{"compound": "MoTi₃B₂", "space_group": "Amm2", "method": "r2SCAN meta-GGA", "volumetric mass density [g/cm³]": 5.82, "cohesive energy [eV per atom]": 5.91, "electronic density of states at the Fermi level N(EF) [per eV per atom]": 0.787}
{"compound": "SnGeSe₂", "space_group": "P4/mmm", "method": "r²SCAN+rVV10", "volumetric mass density [g/cm³]": 5.93, "E_compound − E_competing phases [meV/atom]": 98, "cohesive energy [eV per atom]": 3.49, "electronic density of states at the Fermi level N(EF) [per eV per atom]": 0.06}
{"compound": "SiAsH", "space_group": "P3m1", "method": "r2SCAN meta-GGA", "volumetric mass density [g/cm³]": 2.80, "E_compound − E_competing phases [meV/atom]": 36, "cohesive energy [eV per atom]": 3.34}
{"compound": "Pd₇LaB₂", "space_group": "P-6m2", "method": "r2SCAN meta-GGA", "volumetric mass density [g/cm³]": 8.22, "E_compound − E_competing phases [meV/atom]": 200, "cohesive energy [eV per atom]": 4.81, "electronic density of states at the Fermi level N(EF) [per eV per atom]": 0.36}